Simulation summary

Q: What does DFT (r2SCAN) give for an In atom (bonded to 5 O; 3.48 Å from the defect) at an O vacancy (charge +2; the missing O was bonded to 1 In, 2 Ga and 1 Zn; nearest metals Ga at 2.2 Å, Ga at 2.2 Å, In at 2.3 Å, Zn at 2.7 Å and In at 3.3 Å) in InGaZnO4 in the amorphous phase (remark: such values missed their lab check, which had only other elements; a learned potential made the glass)?
A: The quadrupole coupling C_Q of ¹¹⁵In is -262 MHz and the field-gradient asymmetry η is 0.38.